Simulation summary

HSE06 hybrid DFT predicts that substitutional N on the Si site with added H near the Si3N4/Si(001) interface (distance from interface 1 into the Si: 4.3 Å) (remark: one site in one model; shallow levels aren't counted; the passivant doesn't stay bonded at the defect) has a stable charge with the Fermi level at the VBM of Si of 2 e and a stable charge with the Fermi level at the CBM of Si of 0.00 e.
HSE06 hybrid DFT predicts that the Si dangling bond backed by N_2O, with added S, in the interface region of Si4O5N2 on a Si(001) substrate (depth in a-Si4O5N2 = 1.9 Å, relative to interface 1) (remark: one site in one model; shallow levels aren't counted; a lower structure may be missing) has a stable charge with the Fermi level at the VBM of Si of 0.00 e and a stable charge with the Fermi level at the CBM of Si of -1 e.